Computed values

- Y8C3OS4 (space group R-3m, #166): r²SCAN ε2^inter(3 eV) 4.3, ε2^inter(5 eV) 5.5
- Ca2ZnBiN (space group P4/mmm): r²SCAN ε2^inter(3 eV) 12, ε2^inter(5 eV) 8.0
- BaAgSi (space group P213): r²SCAN ε2^inter(3 eV) 12, ε2^inter(5 eV) 5.1
- TiMo2Sn (space group Ama2, #40): r²SCAN ε2^inter(0.5 eV) 88, ε2^inter(0.75 eV) 62, ε2^inter(1 eV) 47, ε2^inter(1.25 eV) 38, ε2^inter(1.5 eV) 37, ε2^inter(2 eV) 30
- Y2Sc2C3 (space group C2/m, #12): r²SCAN ε2^inter(3 eV) 7.5, ε2^inter(5 eV) 5.3
- Sr2Ca6Ru (space group Fm-3m, #225): r²SCAN ε2^inter(3 eV) 3.0, ε2^inter(5 eV) 1.4
- LaPd6Te2 (space group I4mm, #107): r²SCAN ε2^inter(3 eV) 12, ε2^inter(5 eV) 7.6
- AgInSn (space group P1, #1): r²SCAN ε2^inter(3 eV) 10, ε2^inter(5 eV) 2.9
- ZrPdCuAl (space group P-3m1, #164): r²SCAN ε2^inter(0.5 eV) 37, ε2^inter(0.75 eV) 36, ε2^inter(1 eV) 24, ε2^inter(1.25 eV) 18, ε2^inter(1.5 eV) 14, ε2^inter(2 eV) 19
- Ag6Zn4Al (space group Cmcm): r²SCAN ε2^inter(3 eV) 6.5, ε2^inter(5 eV) 3.2
- Mo3Cr3Si2 (space group R32, #155): r²SCAN ε2^inter(3 eV) 25, ε2^inter(5 eV) 11
- Zr2NiAl5 (space group Pbam, #55): r²SCAN ε2^inter(0.5 eV) 47, ε2^inter(0.75 eV) 37, ε2^inter(1 eV) 25, ε2^inter(1.25 eV) 24, ε2^inter(1.5 eV) 22, ε2^inter(2 eV) 20
- ScZrSe3 (space group C2/m, #12): r²SCAN ε2^inter(0.5 eV) 4.7, ε2^inter(0.75 eV) 1.8, ε2^inter(1 eV) 2.5, ε2^inter(1.25 eV) 4.2, ε2^inter(1.5 eV) 4.5, ε2^inter(2 eV) 2.6
- CaFe2Al9 (space group P6/mmm): r²SCAN ε2^inter(3 eV) 22, ε2^inter(5 eV) 7.2
- CoAs (space group P6_3/mmc, #194): r²SCAN ε2^inter(0.5 eV) 81, ε2^inter(0.75 eV) 50, ε2^inter(1 eV) 33, ε2^inter(1.25 eV) 27, ε2^inter(1.5 eV) 23, ε2^inter(2 eV) 14
- NaLa4Se5 (space group I4/m): r2SCAN+rVV10 ε2^inter(3 eV) 1.0, ε2^inter(5 eV) 8.0
- Pd3AuB (space group Pm-3m, #221): r²SCAN ε2^inter(3 eV) 7.1, ε2^inter(5 eV) 5.0
- SrLa2Zn9 (space group R-3m, #166): r²SCAN ε2^inter(0.5 eV) 113, ε2^inter(0.75 eV) 65, ε2^inter(1 eV) 49, ε2^inter(1.25 eV) 36, ε2^inter(1.5 eV) 25, ε2^inter(2 eV) 20
- LaInGe (space group Cmcm, #63): r²SCAN ε2^inter(0.5 eV) 38, ε2^inter(0.75 eV) 20, ε2^inter(1 eV) 18, ε2^inter(1.25 eV) 17, ε2^inter(1.5 eV) 22, ε2^inter(2 eV) 20
- MgVRu2 (space group P4/mmm, #123): r²SCAN ε2^inter(3 eV) 30, ε2^inter(5 eV) 8.7
- Ti4GeC2S (space group P-6m2): r²SCAN ε2^inter(3 eV) 12, ε2^inter(5 eV) 12
- BaAuGe (space group P6_3/mmc, #194): r²SCAN ε2^inter(0.5 eV) 5.8, ε2^inter(0.75 eV) 7.4, ε2^inter(1 eV) 8.8, ε2^inter(1.25 eV) 17, ε2^inter(1.5 eV) 22, ε2^inter(2 eV) 12
- Mg2Ag9Sn (space group P4/mmm, #123): r²SCAN ε2^inter(3 eV) 6.4, ε2^inter(5 eV) 3.8
- MgZn2-type Na2Ba: r²SCAN ε2^inter(3 eV) 2.1, ε2^inter(5 eV) 0.46
- Pd5Ag4Au (space group P4/mmm, #123): r²SCAN ε2^inter(0.5 eV) 6.0, ε2^inter(0.75 eV) 13, ε2^inter(1 eV) 18, ε2^inter(1.25 eV) 18, ε2^inter(1.5 eV) 16, ε2^inter(2 eV) 13
- CaMg13 (space group Fm-3c, #226): r²SCAN ε2^inter(0.5 eV) 188, ε2^inter(0.75 eV) 145, ε2^inter(1 eV) 76, ε2^inter(1.25 eV) 59, ε2^inter(1.5 eV) 35, ε2^inter(2 eV) 13
- La2Pd5Zn5 (space group Pmmm, #47): r²SCAN ε2^inter(3 eV) 10, ε2^inter(5 eV) 6.3
- CaNi4Cu (space group F-43m, #216): r²SCAN ε2^inter(3 eV) 9.6, ε2^inter(5 eV) 5.3
- HfZn2Ga (space group P4/mmm, #123): r²SCAN ε2^inter(0.5 eV) 17, ε2^inter(0.75 eV) 18, ε2^inter(1 eV) 18, ε2^inter(1.25 eV) 18, ε2^inter(1.5 eV) 16, ε2^inter(2 eV) 16
- NbCu2Zn (space group P4/mmm, #123): r²SCAN ε2^inter(3 eV) 14, ε2^inter(5 eV) 7.6
- Sr2PtSn2 (space group C2/m): r²SCAN ε2^inter(0.5 eV) 29, ε2^inter(0.75 eV) 20, ε2^inter(1 eV) 14, ε2^inter(1.25 eV) 13, ε2^inter(1.5 eV) 15, ε2^inter(2 eV) 12
- Y5Pt2Bi (space group I4/mcm, #140): r²SCAN ε2^inter(0.5 eV) 65, ε2^inter(0.75 eV) 40, ε2^inter(1 eV) 31, ε2^inter(1.25 eV) 24, ε2^inter(1.5 eV) 22, ε2^inter(2 eV) 12